optPBE-vdW predicts that the (100) surface of Ba2Cu3O5 (Cmmm) (5.9 Å film) has a DOS near E$_{F}$ (about ±0.2 eV) of 0.334 states/eV per atom. r2SCAN-L predicts that rhombohedral InSc$_{3}$C (R$\bar{3}$m) (remark: doubtful: the average over energy may be far from the value at the Fermi level itself, and can even change the other way) has a DOS near E$_{F}$ (about ±0.4 eV) of 0.251 states/eV per atom. LDA predicts that a (10$\bar{1}$0)-oriented rhombohedral CdCN$_{2}$ surface (R$\bar{3}$m) (6.1 Å film) has a valence band maximum below the vacuum level of 5.51 eV. HSE gives trigonal Cd$_{9}$Se$_{3}$Te$_{5}$S (P31m) (middle pair) a theoretical widest band gap in the vicinity of the Fermi level of 1.182 eV, a theoretical highest occupied to lowest unoccupied eigenvalue gap of 1.182 eV and a pairwise interaction energy ΔE$_{int}$ (positive = repulsive) of -0.068 eV.